{"formula": "CaIn", "sg": "I4/mmm", "case": "r2SCAN structure", "xc": "r2SCAN + spin-orbit coupling", "(ρ₀λ)_a, constant mean free path [×10⁻¹⁶ Ω m²]": 37.5, "ρλ along the c axis at constant λ [×10⁻¹⁶ Ω m²]": 11.0, "ρ0λ from the directionally averaged conductivity in the constant-mean-free-path approximation [×10⁻¹⁶ Ω m²]": 20.8}